DFT results

crystal & system & theory & remark & quadrupole coupling C_Q of ¹⁷O [MHz] \\
\hline
glassy InGaZnO$_{4}$ & O atom (bonded to 2 Ga and 1 Zn; 3.91 Å from the defect) at an O vacancy (charge 0; the missing O was bonded to 2 In and 1 Ga; nearest metals In at 1.4 Å, Ga at 1.7 Å, In at 2.2 Å, Ga at 3.7 Å and Ga at 3.7 Å) & HSE06 on r2SCAN geometries & such values missed their lab check; a learned potential made the glass & 5.21 \\